Simulation summary

AlN, K-for-Al substitution, charge -1, spin 1/2, about Cs symmetry, nucleus: K with 5 N at 2.29 to 3.10 Å, part of the defect, 2.29 Å from the atom with the most spin / HSE06 (remark: the isotropic part lacks core polarization) / potassium-39 hyperfine principal value, smallest by magnitude: 6.45 MHz / ³⁹K Ayy (principal hyperfine value intermediate in magnitude): 6.46 MHz / largest-magnitude principal value of the ³⁹K hyperfine tensor: 28.8 MHz